First-principles data

| Crystal | Symmetry | Theory | Calculated minimum vertical band gap [eV] |
|---|---|---|---|
| Au3TaSSe3 | R3m | r2SCAN+D3(BJ)-ATM | 1.131 |
| GaInSc2N4 | Cm | DFT (r2SCAN) | 1.897 |